LDA+U+SOC predicts that UAgLiF8 [I-4m2, tetragonal] (remark: doubtful: the cell and its end members may not have kept one structure) has an Ag2UF8–Li2UF8 mixing energy (I4/mmm endmembers as reference) of 22.62 meV/atom.